| crystal | space group | system | theory | E_vac − E_CBM [eV] |
|---|---|---|---|---|
| NaSrBi | - | (10-10) surface slab, ≈7-Å-thick layer, indices in the ordered crystal's lattice basis | LDA | 3.21 |
| SnI2 | C2/m | two-dimensional crystal, 1L | LDA | 4.14 |
| BaCaC2O6 | P21/m | (010) surface, 5.2 Å film | r2SCAN+D3(BJ)-ATM | 1.68 |
| Na2ZnSiSe4(100) surface | I-4 | 6.7 Å thick layer | HISS | 2.99 |